Simulation summary

When CaBi2PdO6 (R3) is calculated with r2SCAN (remark: without LO-TO splitting), the highest optical phonon frequency at Γ is 640 1/cm.